First-principles data

PBEsol run on monoclinic PtPdIn [C2/m], neutral vacant Pt site (next to 4 In, 6 Pd and 2 Pt), 36-atom cell finished: density of states within about 0.4 eV of the Fermi energy = 0.356 states/eV per atom